r²SCAN+rVV10 run on Ru substituting for Ni at the coincidence interface of NiAl(110) with two sheets of graphene, most stable site, solute coverage 1 atom/1.04 nm², coincidence of 9:20 surface cells, twist angle 30°, in-plane strain in graphene of 0.8% and -1.2% (remark: an idealized interface, with no sites tried inside the graphene) finished: shortest Ru-Al distance from the solute = 2.50 Å, shortest Ru-Ni distance from the solute = 2.82 Å, Bader charge of the Ru solute = -2.92 e, Voronoi volume of the Ru solute = 12.2 Å³
PBEsol on r²SCAN geometries run on amorphous HfO2 between Pt(111) electrodes, H on O's site (1.9 Å into the amorphous HfO2 from the electrode's outer plane; nearest its centre are H at 0.0 Å, O at 1.0 Å and Pt at 2.1 Å) in a stack (remark: atoms' shifts narrowly missed their lab check; one small model of the interface; the stack has a lower, rebuilt form; includes a wider rearrangement of the stack; atoms move off their sites) finished: initial-state Pt 4f binding-energy shift caused by the defect (one atom 3.6 Å from the defect's centre) = -0.42 eV, initial-state O 1s binding-energy shift caused by the defect (one atom 3.6 Å from the defect's centre) = 0.02 eV, initial-state Pt 4f binding-energy shift caused by the defect (one atom 3.7 Å from the defect's centre) = -0.01 eV, initial-state Pt 4f binding-energy shift caused by the defect (one atom 3.9 Å from the defect's centre) = 0.05 eV